- monoclinic zirconium(IV) oxide, strontium atom occupying a zirconium lattice site complexed with a chlorine atom occupying an oxygen lattice site, charge -1, on the O site with 3 Zr at 2.05 to 2.16 Å, atom: Cl with 4 Zr at 2.45 to 3.27 Å, 9 O at 2.60 to 3.02 Å and 1 Sr at 2.75 Å, part of the defect: r2SCAN ΔSCF (remark: such values missed their lab check, which had only other elements) Cl 2p core-level binding energy shift relative to substitutional Cl on the O site in charge state +1 -0.56 eV, Cl 2p initial-state CLS vs. Cl_O (q = +1) -0.61 eV, Cl 2p XPS shift due to final-state effects (referenced to chlorine substituting for oxygen in the +1 charge state) 0.05 eV